{"formula": "CaB2S4", "sg": "I4/m", "xc": "PBEsol", "lowest optical phonon frequency at Γ (imaginary shown as negative) [cm⁻¹]": -118.0}
{"formula": "Sn5S2Se2Te", "sg": "C2/m", "xc": "PET-OMat-S (machine-learned potential)", "lowest optical phonon frequency at Γ (imaginary shown as negative) [cm⁻¹]": -86.30}